formula, symmetry, functional, result
ZrCo6Si5Ge, P6mm, LDA, volumetric mass density 7.254 g/cm^3; mean NN distance 2.338 Å; a 4.839 Å; length of lattice vector c 7.426 Å; average distance d_avg from Ge to the 6 nearest atoms 2.496 Å; average distance d_avg from Si to the 6 nearest atoms 2.354 Å
Co8IrAg2Cu, Pm, PBEsol, volumetric mass density 10.94 g/cm^3; mean NN distance 2.459 Å; a 6.066 Å; lattice parameter b 2.584 Å; length of lattice vector c 9.472 Å; angle between the a and c axes of the conventional cell 105.3 deg
In3GaAl2As2Sb4, "C2, no. 5", r2SCAN, volumetric mass density 6.376 g/cm^3; mean NN distance 2.751 Å; a 7.763 Å; lattice parameter b 23.58 Å; length of lattice vector c 3.145 Å; angle between the a and c axes of the conventional cell 90.12 deg
B6N3Sb2P, "P31m, no. 157", PBE, volumetric mass density 4.826 g/cm^3; mean NN distance 1.765 Å; a 5.385 Å; length of lattice vector c 5.225 Å; average distance d_avg from P to the 4 nearest atoms 1.936 Å; average distance d_avg from Sb to the 4 nearest atoms 2.154 Å
barium strontium chloride (BaSr3Cl8), "Pm-3m, no. 221", PBEsol, volumetric mass density 3.316 g/cm^3; mean NN distance 3.017 Å; a 6.996 Å; average distance d_avg from Sr to the 8 nearest atoms 3.010 Å; average distance d_avg from Ba to the 8 nearest atoms 3.088 Å
cesium potassium cadmium chloride (CsKCd2Cl6), "Fm-3m, no. 225", PBEsol, volumetric mass density 3.633 g/cm^3; mean NN distance 2.807 Å; a 10.37 Å; average distance d_avg from Cs to the 12 nearest atoms 3.666 Å; average distance d_avg from K to the 12 nearest atoms 3.666 Å
strontium palladium gold germanide (SrPdAuGe2), "F222, no. 22", r2SCAN, volumetric mass density 8.645 g/cm^3; mean NN distance 2.738 Å; average distance d_avg from Pd to the 4 nearest atoms 2.582 Å; average distance d_avg from Au to the 4 nearest atoms 2.582 Å
LiAgAu2 intermetallic, "F222, no. 22", LDA, volumetric mass density 13.64 g/cm^3; mean NN distance 2.769 Å; average distance d_avg from Ag to the 12 nearest atoms 2.798 Å; average distance d_avg from Au to the 12 nearest atoms 2.798 Å